DFT results

crystal; space group; case; method; remark; result
Fe₃PtPd₂; Cmmm; -; PBEsol; -; bulk modulus 207 GPa
YCu₄Zn₂; I4/mmm; -; r2SCAN; without LO-TO splitting; top optical phonon 270 cm⁻¹
Rb4AlGa3Si2Ge2; Imm2; -; PET-MAD-S 1.6 (machine-learned potential); -; energy of formation -0.18 eV per atom
GePbN₂O; Cm; -; PBEsol; -; energy of formation 0.06 eV per atom
Sc₄PAsBi₂; P2/m; under an applied pressure of 0.5 GPa; PBEsol; -; lowest optical phonon at the zone centre (negative if imaginary) 64.79 cm⁻¹
Ca2Nb2O7; Cmc21; -; r2SCAN; -; lowest optical phonon at the zone centre (negative if imaginary) 55.76 cm⁻¹
CsRbZn₂Sb₂; P-3m1; constrained to the CsRbZn₂As₂ lattice; PBEsol; -; calculated band gap 0.00 eV
BeZn₃Te₄; I-42m; under biaxial strain of +2% in the (001) plane, other dimensions fixed; PBEsol; -; "energy relative to the unstrained cell 7.373 meV/atom; mean in-plane stress, positive in tension 2.150 GPa"